Calculated properties

SevenNet-0 (machine-learned potential) run on Al₂CuCo (space group Pmc2₁, No. 26), (010)-oriented surface, 5.1 Å film finished: E_surf = 1.64 J/m2
DFT (LDA) run on NbAs (space group I41md), (110) surface, 3.6 Å film (remark: doubtful: it includes the strain energy of another functional's geometry) finished: E_surf = 2.12 J/m2
PBEsol+D3(BJ) run on B1 magnesium monoxide, (110)-oriented surface, 7.5 Å film finished: E_surf = 3.06 J/m2; vs experiment: MgO (Fm-3m): mean surface energy 1.2 J/m² (298 K)
DFT-r2SCAN run on Sn₂Cu₂La (space group P4/nmm, No. 129), (100)-oriented surface, 9.0 Å film (remark: doubtful: it includes the strain energy of another functional's geometry) finished: E_surf = 1.03 J/m2
DFT-PBEsol run on ZnNiZr₂Ge₂ (space group Immm, No. 71), (010)-oriented surface, 3.8 Å film finished: E_surf = 2.03 J/m2
DFT-PBE run on HfTiO4 (space group P21), (001) surface, 15.2 Å film (remark: doubtful: it includes the strain energy of another functional's geometry) finished: E_surf = 2.53 J/m2
DFT-PBE run on Pb₂SSe (space group P4/mmm, No. 123), (110)-oriented surface, 9.0 Å film (remark: doubtful: it includes the strain energy of another functional's geometry) finished: E_surf = 0.22 J/m2
SevenNet-0 (machine-learned potential) run on TiSe (space group P63/mmc), (10-10) surface, 11.6 Å film finished: E_surf = 0.51 J/m2